{"compound": "cubic LiAl2", "space_group": "Fm-3m", "method": "HSEsol", "density of states within about 0.2 eV of the Fermi energy [states/eV per atom]": 0.303, "mean carrier speed at the Fermi energy [10⁵ m/s]": 13.34}
{"compound": "Zr4ZnC2Bi", "space_group": "P-6m2", "system": "+1% biaxial strain in the (10-10) plane", "method": "r²SCAN", "cell volume per atom [Å^3/atom]": 18.1}
{"compound": "211 MAX phase Ti2AlC", "system": "[1-100] axis strained uniaxially by -1%", "method": "MS-PBEl", "computed band gap [eV]": 0.00, "observed": "unstrained Ti2AlC (MAX phase, P63/mmc): band gap 0 eV (a metal, no gap)"}
{"compound": "LiYbCd", "space_group": "P-6m2", "method": "MACE-MPA-0 (machine-learned potential)", "lowest Γ-point phonon frequency excluding acoustic modes (imaginary reported as negative) [cm^-1]": 43.72}
{"compound": "zinc-blende CdSe", "space_group": "F-43m", "system": "+2.25% [111] uniaxial strain, lateral dimensions fixed", "method": "r²SCAN", "m_h* (harmonic average over directions) [m0]": 0.231, "elastic strain energy [meV/atom]": 3.167, "σ_uniaxial (tensile > 0) [GPa]": 1.809, "observed": "unstrained CdSe (P63mc): hole mass 0.6 m_e"}
{"compound": "cubic TiIr2", "space_group": "Fd-3m", "method": "r2SCAN+D3(BJ)-ATM", "density of states within about 0.2 eV of the Fermi energy [states/eV per atom]": 1.200, "energy difference ΔE with respect to the Cmmm phase [meV/atom]": 444.6}
{"compound": "orthorhombic Rh5Al3", "space_group": "Cmmm", "system": "+2% (010) biaxial strain, out-of-plane dimension fixed", "method": "HSE12", "computed band gap [eV]": 0.00}
{"compound": "rhombohedral BaScB2O6", "space_group": "R-3", "system": "[1-100] axis strained uniaxially by -2%", "method": "SevenNet-0 (machine-learned potential)", "cell volume per atom [Å^3/atom]": 13.6}
{"compound": "cubic WNi3", "space_group": "Pm-3n", "method": "r²SCAN", "density of states within about 0.2 eV of the Fermi energy [states/eV per atom]": 0.234, "shear modulus (VRH average) [GPa]": 60.38, "Hill-averaged Young's modulus [GPa]": 168.5, "elastic constant C11 [GPa]": 493.2, "elastic constant C12 [GPa]": 154.8, "elastic constant C44 [GPa]": 25.08}
{"compound": "TaTiMo5Pd", "space_group": "Immm", "method": "GGA-PBEsol", "formation energy [eV atom⁻¹]": -0.01}
{"compound": "rhombohedral BePb3S2Se2", "space_group": "R3m", "method": "OFR2", "m_h* (harmonic average over directions) [m0]": 0.695}
{"compound": "monoclinic Yb4SiSe3", "space_group": "P2/c", "method": "PET-OMat-S (machine-learned potential)", "shear modulus (VRH average) [GPa]": 41.19, "Hill-averaged Young's modulus [GPa]": 104.7, "maximum phonon frequency at Γ (simulation cell) [cm^-1]": 329.3, "configurational energy (I4/mmm ordering taken as zero) [meV/atom]": 1.618, "Poisson's ratio (Hill)": 0.271, "aggregate compressional wave velocity V_P [km/s]": 3.896}
{"compound": "orthorhombic CoNiZrSi2", "space_group": "F222", "method": "PET-OMat-S (machine-learned potential)", "bulk modulus B_0 [GPa]": 166}
{"compound": "Sr2RuFeS6", "space_group": "C2/m", "method": "r²SCAN", "magnetic moment per atom [μB/atom]": 0.64}
{"compound": "MoCo4Pt", "space_group": "F-43m", "method": "TM", "remark": "doubtful", "cell volume per atom [Å^3/atom]": 12.0}
{"compound": "stillwellite-type PbBPO5", "method": "mBEEF", "median photon energy hν for optical transitions [eV]": 10.32}
{"compound": "trigonal ZnHgSSe", "space_group": "P3m1", "system": "-3% equibiaxial strain in (10-10)", "method": "vdW-DF-C09", "remark": "without LO-TO splitting", "highest-frequency Γ mode without LO–TO splitting [cm^-1]": 327}
{"compound": "tetragonal CoPd4", "space_group": "I4/mmm", "system": "↑↑ spin arrangement", "method": "r²SCAN", "density of states within about 0.4 eV of the Fermi energy [states/eV per atom]": 1.093, "spin polarization near the Fermi level [%]": -40.10, "highest spin magnetic moment among all atomic sites [μ_B]": 2.223}
{"compound": "tetragonal MoAu4", "space_group": "I4/m", "method": "r²SCAN", "density of states within about 0.2 eV of the Fermi energy [states/eV per atom]": 1.016}
{"compound": "tetragonal NaMgSb", "space_group": "P4/nmm", "system": "[110] axis strained uniaxially by +2%", "method": "DFT-LDA", "average electron effective mass [m0]": 0.39}
{"compound": "tetragonal ordered Sn0.5Ge0.5Te2", "space_group": "P-42c", "method": "MACE-MPA-0 (machine-learned potential)", "lowest Γ-point phonon frequency excluding acoustic modes (imaginary reported as negative) [cm^-1]": 27.19}
{"compound": "CoPtAl2", "space_group": "P21", "system": "-0.75% uniaxial strain along [100]", "method": "GGA-PBEsol", "cell volume per atom [Å^3/atom]": 13.2}
{"compound": "triclinic WOBr2I2", "space_group": "P1", "method": "HSE", "computed band gap [eV]": 0.88}
{"compound": "BaZnPb2", "space_group": "I4/mmm", "system": "+0.5% uniaxial strain along [110]", "method": "r²SCAN", "density of states within about 0.2 eV of the Fermi energy [states/eV per atom]": 0.470, "elastic strain energy [meV/atom]": -0.113, "σ_uniaxial (tensile > 0) [GPa]": 0.218}
{"compound": "trigonal CaAg2S2", "space_group": "P-3m1", "system": "under 20 GPa", "method": "evGW@r2SCAN", "onset energy of strong light absorption (abs. coeff. 10/μm) [eV]": 4.084, "R(589 nm) [%]": 21.27, "refractive index n (λ = 589 nm)": 2.712, "extinction coefficient at 589 nm": 0.000, "refractive index n (λ = 193 nm)": 2.715, "extinction coefficient at 193 nm": 1.702}
{"compound": "hexagonal TaNb2MoS8", "space_group": "P-6m2", "system": "[1-100] axis strained uniaxially by +3%", "method": "MS-B86bl", "computed band gap [eV]": 0.00}
{"compound": "orthorhombic Ta3V3N10", "space_group": "Amm2", "method": "r²SCAN", "remark": "doubtful", "average electron effective mass [m0]": 0.86}
{"compound": "rhombohedral Sc4RhCo2Hg", "space_group": "R-3m", "system": "+1.2% equibiaxial strain in (0001)", "method": "PBEsol+DMFT", "maximum PM-phase persistent d-shell moment [μ_B]": 0.417, "maximum short-time (τ = 0) d-shell moment [μ_B]": 1.480, "quasiparticle mass enhancement": 1.475}
{"compound": "Ga2Si2P3Br3", "system": "sheet", "method": "GGA-PBEsol", "remark": "doubtful", "electron affinity [eV]": 3.94}
{"compound": "rhombohedral Lu4Co2NiZn", "space_group": "R-3m", "method": "HSE", "cell volume per atom [Å^3/atom]": 18.3}
{"compound": "tetragonal CuO", "space_group": "P42/mmc", "method": "SG4", "density of states within about 0.2 eV of the Fermi energy [states/eV per atom]": 0.549, "mean carrier speed at the Fermi energy [10⁵ m/s]": 3.045}
{"compound": "orthorhombic Au2GeSe3", "space_group": "Cmc21", "system": "+0.75% equibiaxial strain in (100)", "method": "r2SCAN+D3(BJ)", "m_h* (harmonic average over directions) [m0]": 0.747, "elastic strain energy [meV/atom]": 0.375, "average in-plane stress (tensile positive) [GPa]": 0.327}